Simulation summary

With hybrid DFT (HSE06), we obtain for ordered HgS0.25Te0.75 (space group Cm, no. 8) a computed band gap of 0.00 eV.
Calculations on BaAlInSe2Te2 (space group Ama2) with DFT (r2SCAN) yield a static permittivity of 10.5.